DFT results

At the r²SCAN on r²SCAN+rVV10 geometries level, a free-standing (101)-cut membrane of rutile-structured GeO2 (P42/mnm) comprising 6 cationic layers (2×1 cell, with 2 H2O taken up on each face per 46 Å² cell) (remark: not checked against measurements) shows an E − E(bulk P42/mnm rutile + free H2O) at 0 K of 137.5 meV per cation.
According to one-shot HSE06 on r²SCAN+rVV10 orbitals and geometries, a freestanding anatase (I41/amd) TiO2 (112) slab with 6 cation layers (with 1 H2O taken up on each face per 29 Å² cell) (remark: not checked against measurements; these methods wrongly put other TiO2 phases below rutile) has an E − E(bulk P42/mnm rutile + free H2O) at 0 K of -4.7 meV per cation and a parent-crystal energy referenced to the bulk P42/mnm rutile phase of -90.5 meV per cation.